Simulation summary

formula & symmetry & system & functional & remark & result \\
\hline
Cu (copper) & Fm$\bar{3}$m, cubic & (111) cleavage through a layer of substitutional S on Cu sites, 1 S per 2 primitive in-plane unit cells (planar density 9.04 × 10¹⁴ cm⁻²), electrically neutral cell, fracture plane between layers 2.06 Å apart, S inside the crystal before fracture & r²SCAN & - & Bader charge of S -0.55 e; shortest S-Cu distance 2.242 Å; expansion normal to the sheet 0.44 Å \\
2H-molybdenum disulfide & - & Ti atom occupying a Mo lattice site next to a vacancy on the S sublattice (Ti$_{\mathrm{Mo}}$–V$_{\mathrm{S}}$), 2H structure, lattice parameters fixed at measured values, net charge -2 & r²SCAN & the vacancy's electrons may be shared out unevenly & Bader charge of S (mean over 3 atoms 2.5 Å from the defect's centre) -0.77 e; Bader charge of Mo (mean over 2 atoms 2.5 Å from the defect's centre) 1.00 e; Bader charge of S (mean over 2 atoms 3.3 Å from the defect's centre) -0.68 e; Bader charge of S (mean over 2 atoms 3.4 Å from the defect's centre) -0.73 e; Bader charge of Mo (mean over 2 atoms 3.4 Å from the defect's centre) 1.21 e; Bader charge of S (mean over 2 atoms 4.0 Å from the defect's centre) -0.67 e \\
hydroxylated anatase TiO$_{2}$ (001) facet with 4.7 singly coordinated OH groups per nm² & - & S atom (bonded to H and C, and to Ti of the surface) of intact adsorbed HexSH, adsorbed at an areal density of 0.78/nm² & r²SCAN on r²SCAN+rVV10 geometries & the real surface's full reconstruction is left out & Bader charge of S (ground state) 0.07 e; Bader charge of S (with the core hole, counting its charge) -0.04 e; adsorbate's gain of Bader electrons with the core hole (which overstates the charge transfer) 0.17 \\
zinc blende ZnS & F$\bar{4}$3m, cubic & Sn atom occupying a Zn lattice site (Sn$_{\mathrm{Zn}}$), charge 0, atom: S with 3 Zn at 2.30 to 2.32 Å and 1 Sn at 2.69 Å, 2.7 Å from the defect & r²SCAN & - & Bader charge of S (ground state) -0.97 e; change in the Bader charge of S (from the perfect crystal) -0.03 e \\